Calculated properties

- yttrium monoaluminate (R-3c, #167), at 4 GPa: MACE-MPA-0 (machine-learned potential) enthalpy relative to the R32 structure -224.7 meV/atom
- Zn₂NaBO₃F₂ (R-3c, #167), at 5 GPa: DFT-r2SCAN enthalpy relative to the R32 structure 0.040 meV/atom